Computed values

At the rev-vdW-DF2 level, tetragonal LiYO2 shows a formation enthalpy of -3.09 eV per atom. According to r2SCAN, Tb2W2Si2C (#12) has a formation enthalpy of -0.61 eV per atom. According to PBE, ThRu (Pm-3m) has a formation enthalpy of -0.31 eV per atom. Experimentally, ThRu (orthorhombic, Cmcm) has a formation enthalpy of -121.8 kJ/mol (298 K). According to r²SCAN+rVV10, TaIrTe4 (Pmn21) has a formation enthalpy of -0.42 eV per atom. At the r2SCAN level, Ra3ScRhO6 (#12) shows a formation enthalpy of -2.61 eV per atom. According to r²SCAN+rVV10, Ta2Se (#129) has a formation enthalpy of -0.54 eV per atom. At the r2SCAN level, Ca2SbI (#166) shows a formation enthalpy of -1.48 eV per atom. According to r²SCAN+rVV10, Hg2PCl2 (#12) has a formation enthalpy of -0.63 eV per atom.